Simulation summary

When a (10-11) film of AlB2 (about 10 Å thick, with Mn for the outermost Al) is calculated with PBEsol+SOC, the work function is 4.71 eV.
When InCdAgSe₃ (010) (Cm) (8.5 Å slab) is calculated with vdW-DF3-opt2, the electron affinity is 4.70 eV.
When PdSnTe4 (P21/c) is calculated with PBEsol, the formation energy is -0.18 eV/atom.
We ran r2SCAN on Hf₃Sc₂N₄ (101̄0) (P3̄m1) (5.5 Å slab) and found that its density of states within about 0.2 eV of the Fermi level is 0.583 states/eV per atom.
We ran HSE06 on a chromium-on-gallium substitution (Cr_Ga) (site 2 of 2) in beta-Ga₂Se₃ (Cc) (substituted fraction x = 1/12) and found that its lattice constant a is 6.758 Å, its lattice constant b is 11.87 Å, its lattice constant c is 6.686 Å, its mean distance from the doped site to its 4 nearest neighbours is 2.440 Å and its change in volume per atom is 0.730 %.
We ran PBEsol+DMFT on a sulfur-on-tellurium substitution (S_Te) in Pd₂Te₃ (R3̄c) (substituted fraction x = 1/18) and found that its largest lasting moment of a d shell in the paramagnet is 0.035 μB and its largest instantaneous moment of a d shell is 0.808 μB.
We ran rev-vdW-DF2 on Rh₆VMg₅ (Cmmm) and found that its density of states within about 0.4 eV of the Fermi level is 0.488 states/eV per atom.
We ran PBEsol on a neutral Co vacancy in NbCoAl5 (P4/mmm) (28-atom cell, from the pure elements) and found that its formation energy is 2.02 eV.
We ran r2SCAN on WZrSi (Pnma) and found that its volume is 16.9 Å³/atom.
We ran LDA on CuPt₆Fe (Fm3̄m) (remark: not the ground state) and found that its density of states within about 0.4 eV of the Fermi level is 0.987 states/eV per atom, its spin polarisation near the Fermi level is -15.99 % and its largest spin moment on one atom is 3.015 μB.
We ran HISS on a neutral vacant palladium site (Va_Pd) (site 2 of 3) in Pd₄Lu₃ (R3̄) (28-atom simulation cell) and found that its density of states within about 0.4 eV of the Fermi level is 0.371 states/eV per atom.
When Ag2PbBr4 (C2/m) is calculated with LDA (remark: doubtful: it includes the strain energy of another functional's geometry), the formation energy is -0.75 eV/atom.
We ran HSE06 on Zn₂PCl (I4̄2d) and found that its volume is 22.5 Å³/atom.
When BiAgOSe (101) (P4/nmm) (3.7 Å slab) is calculated with r2SCAN+D3(BJ)-ATM, the ionization energy is 4.54 eV.
We ran MACE-MPA-0 (machine-learned potential) on SnAu₂Ba₂As (P6̄m2) and found that its bulk modulus is 41 GPa.
We ran r2SCAN+SOC on a zinc-on-aluminum substitution (Zn_Al) (site 1 of 2) in Al₃Ba₂ (P1̄) (substituted fraction x = 1/18) (remark: doubtful: it includes the strain energy of another functional's geometry) and found that its substitution energy is 0.08 eV.
When a neutral vacant iridium site (Va_Ir) in InIrO₄ (P2/c) (24-atom simulation cell) is calculated with r2SCAN, the density of states within about 0.4 eV of the Fermi level is 0.654 states/eV per atom.
When BiLaO₂Se (010) (P2₁/m) (8.1 Å slab) is calculated with TASK, the calculated smallest direct gap is 3.329 eV.
When the (100) surface of MoPt5 (Cmmm) (7.8 Å film) is calculated with r2SCAN, the surface energy is 2.21 J/m2.
We ran MACE-MPA-0 (machine-learned potential) on the (100) surface of ZnVO3 (Pnma) (7.7 Å film) and found that its surface energy is 0.73 J/m2.
When a niobium-on-tantalum substitution (Nb_Ta) (site 4 of 4) in Cr₂Ta₄C₃ (P3m1) (substituted fraction x = 1/16) is calculated with r2SCAN+SOC, the density of states within about 0.4 eV of the Fermi level is 0.408 states/eV per atom.
When Cs2Cu2Cd2SeS3 (Cm) is calculated with GW (G0W0 from PBEsol), the calculated band gap is 2.99 eV.
We ran rVV10 on GaInSe₃ (C2/m) (remark: without LO-TO splitting) and found that its highest zone-center phonon frequency is 248 cm-1.
We ran B1WC on a neutral vacant sulfur site (Va_S) (4-fold site) in AlKS₂ (C2) (32-atom simulation cell) and found that its calculated widest gap near the Fermi level is 3.512 eV and its calculated gap between filled and empty levels is 3.512 eV.
We ran MACE-MPA-0 (machine-learned potential) on AuK₃Br₂ (Immm) and found that its shear modulus (Hill average) is 6.77 GPa, its Young's modulus (Hill average) is 17.61 GPa, its Poisson's ratio (Hill average) is 0.300, its longitudinal speed of sound in a polycrystal is 2.615 km/s, its transverse speed of sound in a polycrystal is 1.397 km/s and its elastic Debye temperature is 138.4 K.
When Al₂InAs₂Sb (100) (I4̄m2) (4.2 Å slab) is calculated with HSE06, the electron affinity is 3.43 eV.
We ran r2SCAN on GeSi₂ (P2/m) and found that its lattice constant a is 6.750 Å, its lattice constant b is 3.899 Å and its lattice constant c is 9.542 Å.
We ran PBEsol on CoIr₂Ru (P4/mmm) and found that its volume is 13.0 Å³/atom.
When BaScCuSe3 (P21/m) is calculated with PBEsol, the elastic Debye temperature is 267.8 K.
We ran PET-OMat-S (machine-learned potential) on Cu₃MnN (Pm3̄m) and found that its volume is 11.9 Å³/atom.
We ran optB88-vdW on a nickel-on-iridium substitution (Ni_Ir) (site 2 of 2) in Ir₂SrP₂ (P3₂) (substituted fraction x = 1/18) and found that its calculated gap between filled and empty levels is 0.000 eV.
We ran r2SCAN+D3(BJ) on a sheet of SnZrS₂Te₂ (Pm) (3 ML) (remark: doubtful) and found that its cleavage energy is 0.35 J/m2.